ScHfIr2 (I4/mmm)
functional: PET-OMAD-S (machine-learned potential)
mean atomic volume: 16.7 A^3/atom